DFT results

According to r2SCAN ΔSCF on r2SCAN+rVV10 geometries, a C atom (bonded to H, 2 C and Hf; one of 5 alike) of intact adsorbed HfCp(NMe2)3 on a-HfO2 with OH coverage of 6.7 nm⁻² (at a coverage of 0.84/nm²) (remark: not checked against measurements; one small patch, and a learned potential made the glass; at best metastable, as a reacted form is lower; a bond of the surface opens) has an initial-state part of the C 1s shift (relative to C bonded to H, 2 C and Hf in gaseous HfCp(NMe2)3) of 0.09 eV.